According to rev-vdW-DF2//r2SCAN+rVV10, acetylacetone (enol) adsorbed on fluorinated monoclinic HfO2(001), with 7.6 bridging F per nm² (coverage 0.95 per nm², intact) (remark: not checked against measurements; one of several forms of this termination; the surface is metastable, as it has a lower form) has an adsorption energy (negative if bound) of -1.29 eV.
According to ωB97M-V//ωB97X-D3(BJ), the gas-phase reaction HfI4 + SiH(NH2)3 → HfHI3 + SiI(NH2)3 (second reactant: a molecular model of a hydride on nitride; surface modeled: silicon nitride) (remark: another of the model's groups binds in the highest saddle, which may lie too low) has a Eckart tunneling factor at the highest transition state (100 °C) of 1, a Eckart tunneling factor at the highest transition state (200 °C) of 1, a Eckart tunneling factor at the highest transition state (300 °C) of 1 and a Eckart tunneling factor at the highest transition state (400 °C) of 1.
At the ωB97M-V//ωB97X-D3(BJ) (ωB97X-V for some structures) level, the gas-phase addition reaction of WOF4 with H2O giving W(OH)2F4 shows a Eckart tunneling factor at the highest transition state (100 °C) of 5.4, a Eckart tunneling factor at the highest transition state (200 °C) of 2.6, a Eckart tunneling factor at the highest transition state (300 °C) of 1.9 and a Eckart tunneling factor at the highest transition state (400 °C) of 1.6.
According to r2SCAN ΔSCF, Ge replacing Mg (Ge_Mg) in MgO (magnesia) in Fm-3m (charge +2, atom: Mg with 6 O at 2.05 to 2.33 Å, 4.3 Å from the defect) (remark: such values missed their lab check, which had only other elements; the frozen core may make Mg's shifts 10 to 20% too large) has a core-level Mg 2p binding-energy shift (relative to the perfect crystal) of 0.83 eV, an initial-state part of the Mg 2p shift (relative to the perfect crystal) of 0.83 eV and a final-state (screening) part of the Mg 2p shift (relative to the perfect crystal) of 0.00 eV.
At the HISS level, an N vacancy with added O near the interface of SiO2 on Si3N4 (1.1 Å into the amorphous SiO2 from interface 1) (remark: one site in one model; shallow levels aren't counted) shows a stable charge with the Fermi level at the VBM of amorphous Si3N4 of 1 e and a stable charge with the Fermi level at the CBM of amorphous Si3N4 of -1 e.
According to r2SCAN-D4/SMD//B3LYP-D4, Si-Si scission by HF2⁻(aq) (Si model cluster: Si(OH)3-SiH3) (4 further explicit waters, etchant at 1 mol/L, associative path) (remark: this method missed its lab check; the change with temperature is unreliable) has a log10 of the Eyring rate per bond in s⁻¹ (80 °C, 1 mol/L of etchant) of 4.3.
According to GGA-PBEsol, Ti replacing Ru (Ti_Ru) in Ru2Al3 in I4/mmm (remark: not checked against measurements) has a formation energy relative to that of Ti's most stable site (extreme Ru-rich limit, where a native defect costs no energy) of 3.66 eV, a formation energy relative to that of Ti's most stable site (extreme Al-rich limit, where a native defect costs no energy) of 0.02 eV and a formation energy relative to that of Ti's most stable site (chemical potentials midway between their two extremes) of 1.84 eV.
At the B2GP-PLYP-D3(BJ)//ωB97X-D3(BJ) level, the gas-phase dissociative electron attachment e⁻ + ReOF4 → ReF4⁻ + O (remark: not checked against measurements; a ground state's spin is unsure) shows a thermochemical threshold energy at 0 K of 3.43 eV.